LAK on r2SCAN geometries predicts that the O atom (of those within 4 Å) whose 1s level changes most at an O vacancy holding one H (charge +1) in low-density amorphous InGaZnO4 (5.24 g/cm³) (remark: such values missed their lab check; a learned potential made the glass; some sites aren't minima in HSE06; some sites include a lasting rearrangement of the glass) has a size of the quadrupole coupling C_Q of ¹⁷O (mean over 24 sites) of 4.02 MHz, a size of the quadrupole coupling C_Q of ¹⁷O (lowest of 24 sites) of 1.87 MHz, a size of the quadrupole coupling C_Q of ¹⁷O (highest of 24 sites) of 6.16 MHz, a scatter (1σ) of the size of the quadrupole coupling C_Q of ¹⁷O (over 24 sites) of 1.14 MHz, a size of the quadrupole coupling C_Q of ¹⁷O (mean over the 5 sites where it's bonded to 1 Ga and 2 Zn) of 4.52 MHz and a size of the quadrupole coupling C_Q of ¹⁷O (mean over the 6 sites where it's bonded to 1 In, 1 Ga and 1 Zn) of 4.73 MHz.